Calculated properties

Q: What does PBEsol ΔSCF on r2SCAN+rVV10 geometries give for a surface Zr atom (bonded to 2 H and 6 O; 1.7 Å below the adsorbate-free surface's top heavy atom) beside intact adsorbed SiH3(NiPr2) on ZrO$_2$(-111) (monoclinic, hydroxylated, bridging OH at 4.5 nm⁻²) (areal coverage of 0.75 per square nanometer) (remark: its lab check passed, but had no case like this; its calibration, in a metal, may not carry over; a bond of the surface opens; less sure for a transition metal in a compound)?
A: The E$_B$(Zr 3d5/2) (adsorbate-free surface E$_{vac}$ = 0, calibrated to one experimental line) is 185.30 eV.